| Compound | Space group | Method | Remark | Bulk modulus [GPa] |
|---|---|---|---|---|
| La₂AuAl₆Ge₄ | R3̄m | GGA-PBEsol | - | 82 |
| Ag₂Au₂Sn | Cm | r²SCAN | - | 93 |
| GaSn₂Bi | I4̄2d | MACE-MPA-0 (machine-learned potential) | - | 37 |
| BaZrN₂ | I4̄2d | SevenNet-l3i5 (machine-learned potential) | doubtful: it relaxed to a cell whose proportions differ from the given one's by over 8% | 81 |
| SrCa₂P₂ | P3̄m1 | r²SCAN | - | 44 |
| CsLi₃Ta₂Nb₂S₁₂ | C2/m | MACE-MPA-0 (machine-learned potential) | - | 59 |
| Na₂CuAs | Cmcm | PET-MAD-S 1.6 (machine-learned potential) | - | 32 |
| Hg₄ZnSe₂Te₃ | R3m | Stillinger-Weber (force field) | - | 48 |
| V₃Cr₂ | I4/mmm | GGA-PBEsol | - | 228 |
| AlInSi2S6 | P312 | rev-vdW-DF2 | - | 38 |
| Hf2ZrS2Se4 | C2/m | rVV10 | - | 36 |
| Ca2YAu2AgIn3 | Amm2 | MACE-MPA-0 (machine-learned potential) | - | 54 |
| Hf₂Ga₂Al | Fdd2 | GGA-PBEsol | - | 129 |
| RhCo₈ | I4/mmm | GGA-PBEsol | - | 239 |
| Y4N2S2Se | C2/m | PET-MAD-S 1.6+D3(BJ) (machine-learned potential) | - | 74 |
| RuPb₈ | P6̄2m | MACE-MPA-0 (machine-learned potential) | - | 40 |
| YIr3Al2 | P6/mmm | PET-OMat-S (machine-learned potential) | - | 172 |
| Zr₄IrPt₃Ga₂Al₂ | Imm2 | PET-OMAD-S (machine-learned potential) | - | 139 |
| Ti5NiGa4 | P4/mmm | GGA-PBEsol | - | 136 |
| ZrHf₂Se₃S₃ | Cm | r2SCAN+D3(BJ) | - | 36 |
| BeV₂O₆ | C2 | MACE-MPA-0 (machine-learned potential) | doubtful | 103 |
| V₈Mo | I4/mmm | GGA-PBEsol | - | 206 |
| PbBiSbO₆ | P312 | GGA-PBEsol | - | 93 |
| Rh₂In₃ | P3̄m1 | PET-OMAD-S (machine-learned potential) | - | 123 |